Formula	Symmetry	System	Method	Remark	Result	observed
CoSnF6	Fm-3m, no. 225	-	r2SCAN	-	spin polarization near the Fermi level -100 %; largest local magnetic moment (spin contribution) 2.615 μ_B	-
Mg2LaNi9	R-3m, no. 166	(0001)-plane biaxial strain: -0.5%	optB88-vdW	doubtful	spin polarization near the Fermi level -14.98 %	-
VTe2	-	sheet	WC	-	spin polarization near the Fermi level -21.84 %	-
Nd2SbO2	I4/mmm, no. 139	(110)-plane biaxial strain: +2%, cell clamped out of plane	PBE	-	spin polarization near the Fermi level 91.27 %; largest local magnetic moment (spin contribution) 2.920 μ_B; mean in-plane stress σ∥ (positive = tensile) 2.153 GPa	-
L12 Fe3Ni	Pm-3m, no. 221	at 3 gigapascals	PBE	doubtful	spin polarization near the Fermi level -63.72 %	-
Fe2O3	R-3c	+3% biaxial strain in the (0001) plane, other dimensions held	PBEsol	-	spin polarization near the Fermi level -92.43 %; largest local magnetic moment (spin contribution) 0.954 μ_B; mean in-plane stress σ∥ (positive = tensile) 16.31 GPa	unstrained Fe2O3 (α, corundum, R-3c): ordered moment = 5 μB (for Fe, approximate, neutron diffraction)
H2CoO2	P-3m1	+0.8% biaxial strain in the (0001) plane	optB88-vdW	-	spin polarization near the Fermi level -99.92 %; largest local magnetic moment (spin contribution) 2.617 μ_B; strain energy 0.926 meV atom⁻¹; mean in-plane stress σ∥ (positive = tensile) 1.293 GPa	-
MnPtNi6	Fm-3m	+0.75% uniaxial strain along [001]	PBEsol	doubtful	spin polarization near the Fermi level -46.79 %	-
Fe4As	P-43m	-	PBE	-	spin polarization near the Fermi level -37.76 %; largest local magnetic moment (spin contribution) 2.254 μ_B	-
Fe2RuNi	R-3m, no. 166	-	PBEsol	doubtful	spin polarization near the Fermi level -20.74 %	-
Pd2Co3	I4/mmm, no. 139	-	PBE	-	spin polarization near the Fermi level -70.13 %; largest local magnetic moment (spin contribution) 1.882 μ_B	-
Bi2RuFeO6	R3, no. 146	(0001)-plane biaxial strain: +2%, cell clamped out of plane	PBEsol	-	spin polarization near the Fermi level 22.25 %; largest local magnetic moment (spin contribution) 3.640 μ_B; strain energy 10.96 meV atom⁻¹; mean in-plane stress σ∥ (positive = tensile) 7.276 GPa	-